First-principles data

## 2H-CdSe (P6₃mc) with Br substituting for 1.39% of the Se, 2.4×10²⁰ cm⁻³, neutral dopants in a periodic supercell, lattice constants fixed at the undoped r2SCAN+rVV10 values, without SOC
LAK on r²SCAN geometries results
remark: the same calculation in HSE06 missed its lab check
m_opt,∥c (undoped host, RBA, matched electron concentration): 0.252 m₀
optical effective mass normal to c of the undoped host at the same electron density in the rigid-band approximation: 0.278 m₀

## RuF₅ adsorbed on an aluminum-terminated RuAl(100) slab precovered with 11.2 fluorine atoms per nm², surface cell area 1.07 nm²
RPBE//rev-vdW-DF2 results
remark: the same calculation in rev-vdW-DF2 missed its lab check on clean surfaces; the surface itself rearranges; the layer rearranges into a higher form than its reference, and a lower one may exist
adsorption energy ΔE_ads (exothermic negative): -2.86 eV

## gaseous [CuH]2, name: copper monohydride dimer
G0W0@ωB97X-D3(BJ)//ωB97X-D3(BJ) results
remark: not checked against measurements
EB of occupied level 1 (numbered from the HOMO, degenerate levels grouped): 8.1 eV
EB of occupied level 2 (numbered from the HOMO, degenerate levels grouped): 9.3 eV
EB of occupied level 3 (numbered from the HOMO, degenerate levels grouped): 9.4 eV
EB of occupied level 4 (numbered from the HOMO, degenerate levels grouped): 9.6 eV
EB of occupied level 5 (numbered from the HOMO, degenerate levels grouped): 10.8 eV
EB of occupied level 6 (numbered from the HOMO, degenerate levels grouped): 11.5 eV

## hydroxylated monoclinic HfO2(-111), with 2.3 terminal OH and 2.3 bridging OH per nm², surface O atom (bonded to 2 Hf, and to Hf of the adsorbate; 0.7 Å below the adsorbate-free surface's top heavy atom) beside the adsorbed product of the step O-H* + O-Hf(OtBu)3* → (O)2Hf(OtBu)2* + tBuOH (earlier: Hf(OtBu)4 binds at O-H and loses OtBu as tBuOH), coverage 0.76 per nm²
r²SCAN on r²SCAN+rVV10 geometries results
remark: the product may have lower forms
Bader effective charge of oxygen in the ground state: -1.30 e
Q_Bader of O (final state, incl. core-hole charge): -0.79 e

## ordered Hf₀.₅Zr₀.₅O₂ (#7), Y–Al defect pair (Y_Zr–Al_Zr), polar orthorhombic phase, Hf and Zr in alternate (001) planes, charge -1, spin 1/2, about C1 symmetry, nucleus: Al with 6 O at 1.91 to 2.01 Å, part of the defect, 1.91 Å from the atom with the most spin
r²SCAN on HSE06 geometries results
remark: this charge is never the stable one; the isotropic part lacks core polarization
a_iso(²⁷Al): -26.8 MHz
²⁷Al anisotropic hyperfine constant b (A∥ = a + 2b): 0.80 MHz

## hexagonal La₂O₃, Si–F defect pair (Si_La–F_O), charge +1, spin 1/2, on the O site with 6 La at a mean 2.73 Å, about C1 symmetry, nucleus: La with 6 O at 2.33 to 2.83 Å and 1 F at 2.73 Å, with the most spin
r²SCAN on HSE06 geometries results
remark: this charge is never the stable one; the cell is far too small for this state
net spin within the atom's Voronoi cell: 0.149 electrons

## Ag (#225), N bound to a monovacancy, equilibrium vacancies, 1 bar N₂, compound formation excluded
r²SCAN+rVV10 on rescaled r²SCAN geometries results
remark: not checked against measurements; a site further from the vacancy may bind it more
common logarithm of the equilibrium N-to-host atom ratio in solid solution at 100 °C: -55.5
common logarithm of the equilibrium N-to-host atom ratio in solid solution at 400 °C: -32.2
common logarithm of the equilibrium N-to-host atom ratio in solid solution at 800 °C: -21.3

## reaction CpH* → (Cp)* + H* on Al-terminated D023-ZrAl3(110)
rev-vdW-DF2 results
breaking C-H bond distance at the TS: 1.43 Å
magnitude of the TS imaginary frequency with the slab atoms held fixed: 1045 cm^-1
net Bader charge of the adsorbate at the transition state: -1.30 e
ZPE correction to the forward barrier: -0.18 eV

## amorphous InGaZnO₄ slab bearing 6.9 OH per square nanometer of surface, band of the In-O stretch of O bonded to Ga, In and Sn (mixed with the Sn-O stretch of O bonded to Ga, In and Sn; one mode per cell) at the reacting site before the step O-SnMe3* + H2O → O-SnMe2(OH)* + CH4 (earlier: SnMe4 binds at O-H and loses Me as CH4), cell area 1.2 nm²
rev-vdW-DF2 results
remark: such values missed their lab check in r2SCAN+rVV10; one small patch, and a learned potential made the glass
harmonic frequency: 510 cm^-1

## an Al vacancy near the interface of Si3N4 on the polar faces of Al0.25Ga0.75N, 3.9 Å into the Al0.25Ga0.75N from interface 2, the N face, (000-1), of Al0.25Ga0.75N against Si3N4, at a site bonded to 4 N
HSE06 hybrid DFT results
remark: one site in one model; this method missed its lab check
Fermi-contact term A_iso for N-14, atom of highest spin density, q = +1: 8.0 MHz

## Sb_i in amorphous WSi₂, relaxed from the largest voids, site-averaged
r2SCAN meta-GGA results
remark: a learned potential made the glass
QB(Sb) at the TS of the lowest-Ea hop: -0.05 e
QTAIM atomic volume of Sb at the saddle point of the hop with the smallest migration barrier: 20.8 Å3
atomic magnetic moment of Sb at the saddle of the minimum-barrier hop: 0 μ_B
shortest interatomic distance to Sb at the saddle point of the minimum-barrier jump: 2.58 Å

## gaseous Ir(SiH2Cl)Cl4
ωB97M-V//ωB97X-D3(BJ) results
remark: a species has a lower, rearranged form
2S+1 (ground state): 3

## α-Al2O3 (R-3c), interstitial Ni, charge +2, spin 1, about S6 symmetry, nucleus: O with 4 Al at 1.85 to 1.99 Å, 4.62 Å from the atom with the most spin, mean of 6 alike
HSE06 hybrid DFT results
smallest-magnitude principal value of the ¹⁷O hyperfine tensor: -0.36 MHz
¹⁷O A-tensor eigenvalue of intermediate magnitude: -0.36 MHz
¹⁷O HFC principal value Aii (greatest in magnitude): -1.11 MHz
core-polarisation term of the isotropic ¹⁷O HFCC: 0.11 MHz

## monoclinic ZrO2 (P21/c), Nb on Zr's site next to Sc on Zr's site, in its lowest form at each charge
DD-r²SCAN results
remark: the pair may not be bound; the supercell may bias an open shell's anisotropy; not checked against measurements
change in formation energy per unit tensile biaxial strain in the (001) plane for charge state -2 with the Fermi level at the valence band maximum: -81 meV/%
slope of defect formation energy vs. tensile strain, uniaxial stress along [100], charge -2, Fermi level at the valence band edge: -101 meV/%

## a-InGaZnO (In:Ga:Zn = 1:4:1), Ga atom (bonded to 5 O at 1.87 to 1.95 Å), defect-free quenched configuration #4
LAK on r²SCAN geometries results
remark: such values missed their lab check; a learned potential made the glass
⁷¹Ga C_Q: 23.3 MHz

## defect complex of an oxygen vacancy and an added sulfur atom near the a-SiO₂/a-InGaZnO₄ heterointerface, 1.6 Å deep in a-SiO₂, measured from interface 1
HISS results
remark: one site in one model; shallow levels aren't counted
lowest-formation-energy charge state with the Fermi level at the valence band edge of amorphous InGaZnO₄: 2 e
q(EF = E_CBM), a-InGaZnO₄: 0.00 e